r2SCAN, from the Fermi surface gives Ta4GaSe8 (space group F-43m, No. 216) a mean free-carrier plasma frequency ωpl of 1.28 eV.

r2SCAN, from the Fermi surface gives Hf2InC MAX phase (space group P63/mmc) a mean free-carrier plasma frequency ωpl of 4.21 eV.

r2SCAN, from the Fermi surface gives B20 CoSi (space group P213) a mean free-carrier plasma frequency ωpl of 0.88 eV.

r2SCAN, from the Fermi surface gives Y4AsSe3 (space group I4/mmm, No. 139) a mean free-carrier plasma frequency ωpl of 5.03 eV.